Computed values

| Formula | Space group | Case | Method | Remark | Result | experimental value |
|---|---|---|---|---|---|---|
| intermetallic LiNbTcBi | F-43m, #216 | - | r²SCANh | - | volume per atom 16.6 Å3/atom | - |
| Tl<sub>2</sub>MgNiAl<sub>4</sub>F<sub>18</sub>(001) slab | P-1, #2 | - | r2SCAN meta-GGA | - | surface energy per unit area 0.60 J/m2 | - |
| Y<sub>4</sub>Rh<sub>3</sub>PtSbTe<sub>3</sub> | R3m, #160 | temperature: 300 | Boltzmann equation in PET-MAD, on a structure that the potential relaxed and DFT didn't | - | average phonon thermal conductivity at room temperature from Boltzmann transport with an ML potential 2.07 W/(m K); highest principal lattice thermal conductivity at room temperature from the Peierls–Boltzmann equation with a machine-learned force field 2.36 W/(m K); κ<sub>L</sub> along the lowest-κ direction at room temperature (MLIP, BTE) 1.93 W/(m K); ratio of largest to smallest principal lattice thermal conductivity at room temperature from the phonon Boltzmann equation with a machine-learnt potential 1.22; κ<sub>L</sub>,avg (300 K, isotopically pure, BTE, MLIP) 2.08 W/(m K); mean relative phonon linewidth at room temperature (BTE, machine-learning potential) 1.47 % | - |
| Y<sub>2</sub>CrTaO<sub>7</sub> (yttrium chromium tantalum oxide) | Imma, #74 | - | r²SCAN+U | the magnetic order is undecided | net spin moment 0.27 Bohr magnetons per atom | - |
| rhombohedral bismuth telluride | R-3m, #166 | - | r²SCAN+rVV10 | - | density 7.59 g/cc; E<sub>compound</sub> − E<sub>competing</sub> phases -64 meV/atom; atomization energy per atom 2.79 eV per atom | density 7.73 g/cm³ (298 K), cohesive energy 2.34 eV per atom (heats of formation) |
| K<sub>2</sub>HfSi<sub>3</sub>O<sub>9</sub>·H<sub>2</sub>O | P2<sub>1</sub>2<sub>1</sub>2<sub>1</sub>, #19 | - | r2SCAN meta-GGA | - | G 37 GPa; Young's modulus (Y) 89 GPa | - |
| intermetallic Dy<sub>2</sub>IrAu(331) slab | Fm-3m, #225 | - | r2SCAN meta-GGA | - | surface energy per unit area 1.18 J/m2 | - |
| Tb<sub>3</sub>YN<sub>2</sub> (terbium yttrium nitride) | P6<sub>3</sub>/mmc, #194 | - | r2SCAN meta-GGA | - | enthalpy of formation -1.26 eV per atom | - |
| LiHg<sub>2</sub>AlPo<sub>4</sub> | I-4, #82 | - | r2SCAN meta-GGA | - | net spin moment 0.00 Bohr magnetons per atom | - |
| ScZrN<sub>2</sub> (scandium zirconium nitride) | P6<sub>3</sub>/mmc, #194 | spin-orbit: if heavy | r2SCAN meta-GGA | - | r2SCAN electron-phonon resistivity at room temperature in the lowest-resistivity direction, including any SOC correction 21.51 μΩ·cm; r2SCAN electrical resistivity anisotropy ratio (max/min, including any SOC correction) 1.29; electrical resistivity due to phonon scattering at 77 K in the Ziman approximation, using r2SCAN with any correction for spin-orbit interaction 1.36 μΩ·cm; r2SCAN phonon-limited temperature coefficient of resistivity α at room temperature with any correction for spin-orbit coupling 0.482 % per K; Drude relaxation time at room temperature (r2SCAN, with any spin-orbit correction) 13.3 fs; r2SCAN plasma energy including any spin-orbit correction 3.82 eV | - |
| Ti<sub>2</sub>WO<sub>6</sub> (titanium tungsten oxide) | Cm, #8 | gap: HSE06, wavelength: 248, period: 100, width: 30, height: 150 | Meep, on r²SCAN+U with the gap of HSE06 | - | extinction ratio of the wire grid at 248 nm 29.9 dB; wire-grid transmission for the passed polarisation at 248 nm 45 % | - |
| α-PbO2-type tin dioxide | - | temperature: 300 | r2SCAN meta-GGA | - | κ<sub>L</sub> along the highest-κ direction at room temperature (r2SCAN, BTE) 31.28 W/(m K); isotropic average of the lattice thermal conductivity tensor at room temperature without isotopic disorder (phonon Boltzmann equation, r2SCAN meta-GGA) 29.08 W/(m K); fractional four-phonon contribution to the inverse lifetime of heat-carrying phonons at room temperature from Boltzmann transport theory at the r2SCAN level 2.5 %; thermal-conductivity-weighted median phonon mean free path at room temperature from r2SCAN BTE calculations 96.5 nm; r2SCAN-BTE κ<sub>l</sub> ∥ a at room temperature 27.58 W/(m K); lattice thermal conductivity along the b axis at room temperature (BTE, r2SCAN) 25.12 W/(m K) | SnO2 (rutile, P42/mnm): thermal conductivity 55 W/(m K) (in the basal plane) |
| AgCd<sub>2</sub>AlS<sub>4</sub> (silver cadmium aluminum sulfide) | I-42m, #121 | - | r2SCAN meta-GGA | - | κ<sub>L</sub> along the highest-κ direction at room temperature (r2SCAN, BTE) 2.29 W/(m K) | - |
| Cs3MoO4 | P21/m | - | r²SCAN+U | - | bulk modulus B<sub>0</sub> 25 GPa | - |
| BiCu<sub>2</sub>O<sub>2</sub>(AsO<sub>4</sub>) | Pnma, #62 | - | r²SCAN+U | - | density 6.64 g/cc; E<sub>compound</sub> − E<sub>competing</sub> phases 19 meV/atom | - |
| Ta<sub>4</sub>WPd<sub>3</sub>Se (tantalum tungsten palladium selenide) | P4/nmm, #129 | compare: mixture | BEEF-vdW | - | DFT formation energy E<sub>form</sub> (BEEF-vdW) -0.330 eV per atom; standard deviation σ<sub>BEEF</sub> of the formation energy E<sub>f</sub> 0.052 eV per atom; spread in the energy relative to the mixture of competing phases 7 meV/atom; ensemble probability of stability against decomposition into its competing phases 0.00 % | - |